Simulation summary

formula  symmetry  method  result
V15Mn  Cmmm, No. 65  r²SCAN  V 3d contribution to N(EF) in states per eV per V atom 1.19; Mn 3d contribution to N(EF) in states per eV per Mn atom 0.71
La8AuAl2  C2/m, No. 12  r²SCAN  La 5d contribution to N(EF) in states per eV per La atom 0.83; La 4f contribution to N(EF) in states per eV per La atom 0.10; Au 5d contribution to N(EF) in states per eV per Au atom 0.081; Al 3p contribution to N(EF) in states per eV per Al atom 0.26
BaAgZn3  Fmm2, No. 42  r²SCAN  Ba 5d contribution to N(EF) in states per eV per Ba atom 0.99; Ag 4d contribution to N(EF) in states per eV per Ag atom 0.032; Zn 3d contribution to N(EF) in states per eV per Zn atom 0.005
Sr2Pd6Ge  Fm-3m, No. 225  r²SCAN  Sr 4d contribution to N(EF) in states per eV per Sr atom 0.12; Pd 4d contribution to N(EF) in states per eV per Pd atom 0.24; Ge 4s contribution to N(EF) in states per eV per Ge atom 0.008; Ge 4p contribution to N(EF) in states per eV per Ge atom 0.80
Rb3SrCe2S6  C2/m  r2SCAN+rVV10  Sr 4d contribution to N(EF) in states per eV per Sr atom 0.010; Ce 5d contribution to N(EF) in states per eV per Ce atom 0.003; Ce 4f contribution to N(EF) in states per eV per Ce atom 5.37; S 3p contribution to N(EF) in states per eV per S atom 0.004
AgSbTeSe  Cm, No. 8  r2SCAN+rVV10  Ag 4d contribution to N(EF) in states per eV per Ag atom 0.010; Sb 5s contribution to N(EF) in states per eV per Sb atom 0.002; Sb 5p contribution to N(EF) in states per eV per Sb atom 0.015; Te 5s contribution to N(EF) in states per eV per Te atom 0.002; Te 5p contribution to N(EF) in states per eV per Te atom 0.020; Se 4p contribution to N(EF) in states per eV per Se atom 0.022
Mg4PtAg3  P4/mmm, No. 123  r²SCAN  Pt 5d contribution to N(EF) in states per eV per Pt atom 0.19; Ag 4d contribution to N(EF) in states per eV per Ag atom 0.028
La4AgGaO  Cmcm, No. 63  r²SCAN  La 5d contribution to N(EF) in states per eV per La atom 0.27; La 4f contribution to N(EF) in states per eV per La atom 0.045; Ag 4d contribution to N(EF) in states per eV per Ag atom 0.018; Ga 4s contribution to N(EF) in states per eV per Ga atom 0.023; Ga 4p contribution to N(EF) in states per eV per Ga atom 0.41; O 2p contribution to N(EF) in states per eV per O atom 0.009
Sr2MnPtO6  I4/m, No. 87  r2SCAN+U  Sr 4d contribution to N(EF) in states per eV per Sr atom 0.034; Mn 3d contribution to N(EF) in states per eV per Mn atom 0.18; Pt 5d contribution to N(EF) in states per eV per Pt atom 0.91; O 2p contribution to N(EF) in states per eV per O atom 0.27
YScNiRu  P4mm, No. 99  r²SCAN  Y 4d contribution to N(EF) in states per eV per Y atom 0.28; Sc 3d contribution to N(EF) in states per eV per Sc atom 0.29; Ni 3d contribution to N(EF) in states per eV per Ni atom 0.25; Ru 4d contribution to N(EF) in states per eV per Ru atom 0.26
La3Zr2TaN6  C2/m, No. 12  r²SCAN  La 5d contribution to N(EF) in states per eV per La atom 0.58; La 4f contribution to N(EF) in states per eV per La atom 0.11; Zr 4d contribution to N(EF) in states per eV per Zr atom 0.29; Ta 5d contribution to N(EF) in states per eV per Ta atom 0.37; N 2p contribution to N(EF) in states per eV per N atom 0.075
Y4Ni2AlGe4  C2/m, No. 12  r²SCAN  Y 4d contribution to N(EF) in states per eV per Y atom 0.37; Ni 3d contribution to N(EF) in states per eV per Ni atom 0.45; Al 3p contribution to N(EF) in states per eV per Al atom 0.17; Ge 4s contribution to N(EF) in states per eV per Ge atom 0.013; Ge 4p contribution to N(EF) in states per eV per Ge atom 0.19